DFT results

When the (010) surface plane of silver thioaluminate (AgAlS₂) (Pna2₁) (11.8 Å thick film) is calculated with DFT-r2SCAN, the VBM depth below vacuum is 6.34 eV.
When a Teᵢ (q = 0) center in Sn₂Ge₆Se₇Te (Pm) (32-site supercell, all Δμ = 0 relative to the elemental phases) is calculated with PET-OMat-S (machine-learned potential) (remark: doubtful: it includes the strain energy of another functional's geometry), the E_f is 2.13 eV.
When CuZnBi (F4̄3m) is calculated with MVS, the DOS near EF (about ±0.4 eV) is 0.284 states/eV per atom.
We ran PBEsol+DMFT on BaRh₂In (R3̄m) and found that its computed VBM–CBM gap is 0.00 eV.
We ran DFT (LDA) on a Cu_Fe center in ε-iron monosilicide (P2₁3) (site fraction 1/16) (remark: doubtful: it includes the strain energy of another functional's geometry) and found that its substitution energy E_sub is 1.18 eV.
When the (001) surface of Nb10Mo (C2/m) (6.2 Å film) is calculated with r²SCAN+SOC, the DOS near EF (about ±0.2 eV) is 1.078 states/eV per atom.
We ran r²SCAN+rVV10 on the (010) surface plane of ordered Hf₀.₅Ti₀.₅Ni (P2₁/m) (4.0 Å thick film) and found that its workfunction is 4.27 eV.
We ran WC on the (001) surface plane of ScPtGe (Pnma) (11.1 Å thick film) and found that its workfunction is 3.12 eV.
We ran DFT-HSE06 on the (100) surface plane of RbBaBr₃ (Pmmn) (4.9 Å thick film) and found that its computed VBM–CBM gap is 5.15 eV.
When a (001) film of Fe2PdNi6 (about 7 Å thick (on the ordered crystal's own axes), with Pt for the outermost Ni) is calculated with DFT-PBEsol, the workfunction is 4.95 eV.
We ran DFT-PBEsol on an As_Ge center in La₂Co₂GeSi (P4mm) (site fraction 1/4) (remark: doubtful: the average over energy may be far from the value at the Fermi level itself, and can even change the other way) and found that its DOS near EF (about ±0.4 eV) is 0.722 states/eV per atom and its DOS spin polarization near EF is 13.92 %.
We ran HSE12s on Li₂TiN₂ (P3̄m1) and found that its computed direct gap Eg,dir is 2.865 eV.